Calculations on BaPb2Te3 [P-3m1] with LDA yield an incompressibility of 44 GPa. Calculations on the Ir-Co-Rh compound Ir<sub>3</sub>Co<sub>4</sub>Rh [P4mm, No. 99] (at 6 GPa) with PBEsol yield a net magnetic moment μ of 0.7 Bohr magnetons per atom. With EAM (force field), we obtain for the Fe-Co-Cu compound FeCo<sub>4</sub>Cu<sub>3</sub> [Pmmm, No. 47] an atomic volume of 11 Å^3/atom. With PBEsol, we obtain for the strontium calcium platinum antimonide SrCaPt<sub>4</sub>Sb<sub>4</sub> [P4mm, No. 99] (+3% biaxial strain in the (001) plane) an average in-plane stress (tensile positive) of 2.414 GPa. Calculations on the copper silicide Cu<sub>4</sub>Si [I4/m, No. 87] (+1% uniaxial strain along [110], other dimensions held) with rVV10 yield a DOS near E<sub>F</sub> (about ±0.2 eV) of 0.257 states/eV per atom. With MEAM (force field), we obtain for the Co-Al compound Co<sub>2</sub>Al<sub>3</sub> [P-3m1, No. 164] (+1% biaxial strain in the (11-20) plane) an atomic volume of 14 Å^3/atom. With HSE06, we obtain for La3YSc2O9 [P3m1] (on the lattice of La3YLu2O9) a calculated lowest direct band-gap energy E<sub>dir</sub> of 5.061 eV and a directionally averaged hole effective mass (harmonic mean) of 4.011 m0. Calculations on Ba<sub>2</sub>CdSeO<sub>6</sub> [Fm-3m, No. 225] with r²SCAN (remark: doubtful) yield a directionally averaged hole effective mass (harmonic mean) of 1.508 m0. With r²SCAN, we obtain for the thallium gallium fluoride TlGaF<sub>6</sub> [R-3, No. 148] (+3% biaxial strain in the (0001) plane, other dimensions held) a strain-induced change in total energy of 1.684 meV/atom and an average in-plane stress (tensile positive) of 1.304 GPa. With PBEsol+DMFT, we obtain for Pt6FeIr [P-3m1] a maximum dynamically screened moment of a d shell in the paramagnetic state of 2.966 μ_B and a maximum instantaneous local moment of a d shell of 3.094 μ_B. With r²SCAN, we obtain for Cu<sub>4</sub>Al<sub>4</sub>Se<sub>7</sub>S [Imm2, No. 44] a theoretical density of 4.654 g/cm^3, a mean nearest-neighbor separation of 2.364 Å, a unit-cell parameter a of 7.748 Å, a lattice constant b of 7.786 Å, a c-axis length of 11.20 Å and an average Al-site bond length (4 nearest neighbors) of 2.396 Å. With HSE06, we obtain for the sodium tantalum niobium oxide Na<sub>2</sub>TaNbO<sub>6</sub> [Imm2, No. 44] a calculated lowest direct band-gap energy E<sub>dir</sub> of 3.607 eV.